a single Cu adatom at a close-packed step on Cu(100) with 50% Mn in the edge row, at every other site was studied in transition-state theory on RPBE with PBEsol's prefactor (remark: the same calculation in r2SCAN+rVV10 missed its lab check on barriers; the added element's arrangement is assumed; the prefactor is assumed, and may be tenfold off), where its push-out rate per path for descending the step at 25 °C equals 230000 s⁻¹, its push-out rate per path for descending the step at 100 °C equals 6.4e+06 s⁻¹, its push-out rate per path for descending the step at 250 °C equals 2.9e+08 s⁻¹ and its push-out rate per path for descending the step at 400 °C equals 2.4e+09 s⁻¹.

Within transition-state theory on PBEsol, a single ruthenium adatom at a B step with a triangular microfacet on Ru(0001), with Si in every third edge site (remark: the same calculation in r2SCAN+rVV10 missed its lab check on barriers; functionals disagree on its spin; the added element's arrangement is assumed; the prefactor is assumed, and may be tenfold off) is found to have a push-out rate per path for descending the step at 25 °C of 6.5e+08 s⁻¹, a push-out rate per path for descending the step at 100 °C of 3.7e+09 s⁻¹, a push-out rate per path for descending the step at 250 °C of 2.6e+10 s⁻¹ and a push-out rate per path for descending the step at 400 °C of 7.8e+10 s⁻¹.

a single Mo adatom at a close-packed step, with Co in every second site of its edge, of Mo(110) was studied in transition-state theory on PBEsol (remark: the same calculation in r2SCAN+rVV10 missed its lab check on barriers; the added element's arrangement is assumed; the prefactor is assumed, and may be tenfold off), where its push-out rate per path for descending the step at 25 °C equals 6.9e+06 s⁻¹, its push-out rate per path for descending the step at 100 °C equals 8.8e+07 s⁻¹, its push-out rate per path for descending the step at 250 °C equals 1.6e+09 s⁻¹ and its push-out rate per path for descending the step at 400 °C equals 7.9e+09 s⁻¹.

Within transition-state theory on r2SCAN+rVV10 with PBEsol's prefactor, a single Rh adatom at a B-type step on Rh(111) with Si in every other edge site (remark: this method missed its lab check on barriers; the slab's magnetism may be an artefact; the added element's arrangement is assumed; the prefactor is assumed, and may be tenfold off) is found to have a push-out rate per path for descending the step at 25 °C of 1.9e+08 s⁻¹, a push-out rate per path for descending the step at 100 °C of 1.2e+09 s⁻¹, a push-out rate per path for descending the step at 250 °C of 1.1e+10 s⁻¹ and a push-out rate per path for descending the step at 400 °C of 3.5e+10 s⁻¹.

a single Cu atom adsorbed at the B step edge (triangular microfacet) of Co(0001) was studied in transition-state theory on RPBE (remark: the same calculation in r2SCAN+rVV10 missed its lab check on barriers; a lower route may have been missed; the prefactor is assumed, and may be tenfold off), where its push-out rate per path for descending the step at 25 °C equals 63000 s⁻¹, its push-out rate per path for descending the step at 100 °C equals 1.9e+06 s⁻¹, its push-out rate per path for descending the step at 250 °C equals 9.7e+07 s⁻¹ and its push-out rate per path for descending the step at 400 °C equals 8.4e+08 s⁻¹.